Calculated properties

| Formula | Case | Method | Remark | Result |
|---|---|---|---|---|
| aqueous Si–N bond cleavage in Si(NH2)3-NH2 (Si3N4 cluster model) by H2O with the assistance of H2SO4 | reactants plus 3 explicit H2O, preformed etchant complex conc. 1 M, associative mechanism | PBE0-D3(BJ)/SMD//B3LYP-D4 | this method missed its lab check; the change with temperature is unreliable; ωB97M-V's Si-N barriers are far below those from measured etch rates | log10 of the Eyring rate per bond in s⁻¹ (80 °C, 1 mol/L of preassociated etchant) 6.2; log10 of the Eyring rate per bond in s⁻¹ (160 °C, 1 mol/L of preassociated etchant) 7.6 |
| Br in place of one Si atom 4.5 Å below the Si-terminated hexagonal MoSi2(10-11) surface | - | rev-vdW-DF2 | - | height of Br above the clean surface's top atoms -4.46 Å; displacement of Br from the lattice site 0.09 Å; distance from Br to the nearest Mo 2.58 Å; distance from Br to the nearest Si 2.74 Å; Bader charge of Br -0.53 e; largest displacement of a host atom 0.39 Å |
| surface decomposition of CH3C* to CH2C* + H* on the Al termination of Al3Ti(110) | - | RPBE//rev-vdW-DF2 | not checked against measurements | reaction energy (each species adsorbed separately) 0.44 eV |
| gaseous MoF3Cl⁻ | quartet, anion of: chlorotrifluoromolybdenum | ωB97X-D3(BJ) | - | Hirshfeld charge on the Mo atom 0.53 e; Hirshfeld charge on each F atom -0.37 e; Hirshfeld charge on the Cl atom -0.42 e; Hirshfeld spin population on the Mo atom 2.70; Hirshfeld spin population on each F atom 0.07; Hirshfeld spin population on the Cl atom 0.08 |